## non-crystalline SiO$_2$ with 4.1 surface OH groups per square nanometer, reaction O-[C10H23Si]* + HfCp(NMe2)3 → O-Hf(C5H5)(NMe2)2* + [C10H23Si]NMe2 (HfCp(NMe2)3 = (cyclopentadienyl)tris(dimethylamido)hafnium) at a full inhibitor layer of (dimethylamino)dimethyl(octyl)silane (bound by SiMe2(nOct)(NMe2) + H* → SiC10H23* + C2H7N; 2.8 per nm²), 1.45 nm² supercell
optB88-vdW//r2SCAN+rVV10 results
remark: not checked against measurements; a higher saddle may lie on the way; an unconfirmed saddle; one patch of a glass that a learned potential made; the slab has a lower form
ΔE$_{TS}$ (vs. separated reactants): 2.34 eV
barrier height measured from the adsorbed state: 3.78 eV

## bare W(110), reaction Mo(NtBu)2(NMe2)2 → Mo(NtBu)(NMe2)2* + NtBu* (Mo(NtBu)2(NMe2)2 = bis(tert-butylimido)bis(dimethylamido)molybdenum) at a full inhibitor layer of aniline (bound by aniline → C6H6N* + ½ H2; 2.7 per nm²), less one molecule per cell,, 1.48 nm² cell
rev-vdW-DF2//r2SCAN+rVV10 results
remark: not checked against measurements; from a constrained structure, not a true saddle
ΔE$_{TS}$ (vs. separated reactants): 1.47 eV
barrier height measured from the adsorbed state: 2.51 eV
transition-state energy difference between the inhibited and uninhibited surfaces (inhibited − uninhibited, each at its best site): 5.93 eV